{"compound": "the gas-phase protolysis IrF6 + HCl → IrClF5 + HF", "method": "PBE0-D3(BJ)//ωB97X-D3(BJ)", "remark": "the same calculation in ωB97M-V missed its lab check on transition metals' reaction enthalpies; strong spin-orbit coupling is left out", "ΔH_r(T = 298 K) [kJ/mol]": -39.0}
{"compound": "gas-phase reaction Al(CH3)BrCl → AlBr + CH3Cl", "method": "RPBE//PBE0-D3(BJ)", "remark": "not checked against measurements", "ΔH_r(T = 298 K) [kJ/mol]": 258.6}
{"compound": "gas-phase reaction Mo(NEt2)6 + NH3 → Mo(NH2)(NEt2)5 + HNEt2", "method": "r²SCAN-D4//PBE0-D3(BJ)", "remark": "not checked against measurements; a species has a lower, rearranged form", "298 K reaction enthalpy [kJ/mol]": -18.8}
{"compound": "gas-phase reaction TiCpCl3 → TiCl3 + Cp", "method": "ωB97M(2)//PBE0-D3(BJ)", "remark": "not checked against measurements", "ΔH_r(T = 298 K) [kJ/mol]": 332.2}
{"compound": "gas-phase reaction SnMe3(O2CH) → SnHMe3 + CO2", "method": "CCSD(T)//PBE0-D3(BJ)", "remark": "not checked against measurements", "298 K reaction enthalpy [kJ/mol]": 50.5}
{"compound": "gas-phase reaction Zr(iBu)4 → ZrH(iBu)3 + Me2C=CH2", "method": "r²SCAN-D4//PBE0-D3(BJ)", "remark": "not checked against measurements", "298 K reaction enthalpy [kJ/mol]": 101.9}
{"compound": "the gas-phase reaction MoO2Br2 + Si(NH2)4 → MoO2(NHSi(NH2)3)Br + HBr", "system": "second reactant: a molecular model of an amino group; surface modeled: silicon nitride", "method": "PW6B95-D3(BJ)//ωB97X-D3(BJ)", "remark": "not checked against measurements; the pair has a much lower bound form, so the molecule may stay on the site instead; the new group bends back onto the metal, which a surface may not allow", "ΔH_r(T = 298 K) [kJ/mol]": 7.4}
{"compound": "gas-phase reaction MoO2Cl2 + HI → MoO2ClI + HCl", "method": "ωB97M-V//ωB97X-D3(BJ)", "remark": "this method missed its lab check on transition metals' reaction enthalpies", "ΔH_r(T = 298 K) [kJ/mol]": 2.2, "ΔG_rxn (100 °C, 1 bar) [kJ/mol]": 0.7, "ΔG_rxn (200 °C, 1 bar) [kJ/mol]": 0.4, "ΔG_rxn (300 °C, 1 bar) [kJ/mol]": 0.1, "ΔG_rxn (400 °C, 1 bar) [kJ/mol]": -0.2}
{"compound": "ligand-exchange pathway from CuI + AlCl3 to CuCl + AlCl2I in the gas phase", "method": "r²SCAN-D4//ωB97X-D3(BJ)", "remark": "not checked against measurements", "ΔH_r(T = 298 K) [kJ/mol]": 55.1}
{"compound": "gas-phase reaction Al(N(CH3)2)2(MeCp) → Al(N(CH3)2)(CH3N)(MeCp) + CH3", "method": "rev-vdW-DF2//PBE0-D3(BJ)", "remark": "not checked against measurements", "ΔH_r(T = 298 K) [kJ/mol]": 338.1}
{"compound": "gas-phase reaction MoOF2 → MoF2 + O", "method": "ωB97M(2)//PBE0-D3(BJ)", "remark": "not checked against measurements", "ΔH_r(T = 298 K) [kJ/mol]": 678.3}
{"compound": "Al(C2H4)(C2H5)2 + H2O abstraction channel of the gas-phase Al(C2H5)3 + OH reaction", "method": "CCSD(T)//ωB97X-D3(BJ)", "ΔH_r(T = 298 K) [kJ/mol]": -132.4}